First-principles data

crystal  space group  case  method  result
MnVF5·2H2O  Imma  -  r²SCAN+U  net spin moment 0.00 μB per atom
WRh2Zn2  Cmmm  -  r2SCAN  average Bader volume per W atom 13.5 Å³; average Bader volume per Rh atom 15.8 Å³; average Bader volume per Zn atom 14.0 Å³
Ni3PtGa2  Cmmm  -  r2SCAN  calculated energy gap 0.00 eV
AgF  P21/m  -  r2SCAN  interband ε2 at 0.5 eV 0.01; interband ε2 at 0.75 eV 0.01; interband ε2 at 1 eV 0.00; interband ε2 at 1.25 eV 0.04; interband ε2 at 1.5 eV 0.46; interband ε2 at 2 eV 1.6
strontium copper oxide (Sr3Cu2O6)  I4/mmm  -  r2SCAN  bulk modulus 118 GPa
BaCa14Y intermetallic  Amm2  -  r2SCAN  minimum Ca–Ca interatomic distance 3.87 angstrom; shortest Ca–Y distance 3.87 angstrom; shortest Ba–Ca distance 3.94 angstrom
Sc4PdCu2Zn intermetallic  R-3m  -  r2SCAN  R(450 nm) 33 %; R(550 nm) 40 %; R(633 nm) 45 %; R(650 nm) 47 %
BaPt3GeSb  Cmcm  -  r2SCAN  plasma energy ħω_p 3.20 eV; root-mean-square Fermi velocity 5.04 ×10⁵ m/s; electrical resistivity times electron MFP 26.6 ×10⁻¹⁶ Ω m²; minimum plasma frequency 2.72 eV; maximum plasma energy ħω_p 3.67 eV; best-axis ρλ 23.4 ×10⁻¹⁶ Ω m²
SrTiIr2Al  I-4m2  193Ir Mössbauer spectrum  r2SCAN  iridium isomer shift referenced to metallic iridium 2.22 mm/s
Ag3Al4 intermetallic  Imm2  -  r2SCAN  formation enthalpy 0.01 eV/atom
CsBaPO4  P2_1/m  -  r2SCAN  calculated direct gap Eg^dir 5.31 eV
Ti3TaS8  R-3m  -  r²SCAN+rVV10  average Bader volume per Ti atom 8.7 Å³; average Bader volume per Ta atom 11.8 Å³; average Bader volume per S atom 25.0 Å³